{"compound": "bare cubic TaN(100), distorted", "system": "surface Ta atom (bonded to H and 5 N; 0.6 Å below the adsorbate-free surface's top heavy atom; one of 3 alike) beside intact adsorbed SiH3(NiPr2), coverage 0.65 per nm²", "method": "PBEsol ΔSCF on r2SCAN+rVV10 geometries", "remark": "its lab check passed, but had no case like this; the thin slab distorts; the surface is metastable, as it has a lower form; the slab is probably too thin, so it may be 0.4 eV off; its calibration, in a metal, may not carry over; at best metastable, as a reacted form is lower", "BE(Ta 4f7/2) relative to the Fermi edge with single-line experimental calibration [eV]": 23.58}
{"compound": "pristine Ta(110)", "system": "surface Ta atom (bonded to H and 10 Ta, and to C of the adsorbate; level with the adsorbate-free surface's top heavy atom; one of 2 alike) beside the adsorbed product of the step GaMe3 → GaMe2* + Me*, coverage 0.81 per nm²", "method": "r2SCAN ΔSCF on r2SCAN+rVV10 geometries", "remark": "its lab check passed, but had no case like this; the product may have lower forms", "BE(Ta 4f7/2) relative to the Fermi edge with single-line experimental calibration [eV]": 21.90, "EB(Ta 4f7/2) − EB(substrate Ta 4f7/2) [eV]": 0.33, "initial-state contribution to the substrate-referenced tantalum 4f7/2 binding-energy shift [eV]": 0.44, "final-state relaxation term in BE(Ta 4f7/2) − BE(substrate Ta 4f7/2) [eV]": -0.11}